Calculated properties

With r²SCAN+DMFT at 600 K with a fixed double counting, paramagnetic, we obtain for AlV2 in Fmmm, orthorhombic a band gap of the paramagnetic state from DMFT of 0.0 eV, a mass renormalisation factor within DMFT of 1.26, a maximum DMFT instantaneous local moment √⟨m_z²⟩ of 1.85 μ_B and a maximum persistent local magnetic moment along one axis in the paramagnetic state (DMFT) of 0.21 μ_B.
With PBEsol+DMFT at 600 K with a fixed double counting, paramagnetic, we obtain for Y6FeSb2 in P-62m a band gap of the paramagnetic state from DMFT of 0.0 eV, a mass renormalisation factor within DMFT of 1.16, a linear specific-heat coefficient γ (DMFT, per f.u.) of 32.7 mJ/(mol K²), a maximum DMFT instantaneous local moment √⟨m_z²⟩ of 2.01 μ_B and a maximum persistent local magnetic moment along one axis in the paramagnetic state (DMFT) of 0.67 μ_B.